Simulation summary

interstitial H near the interface of Al2O3 on cation-terminated In0.5Ga0.5As(001), 0.6 Å into the amorphous Al2O3 from interface 1, the upper cation-terminated (001) face of In0.5Ga0.5As against Al2O3, bonded to 1 O at charge +1, bonded to 1 O at charge -1 | HSE06 (remark: one site in one model; shallow levels aren't counted) | equilibrium defect charge state across the full band gap of In$_{0.5}$Ga$_{0.5}$As: 1 e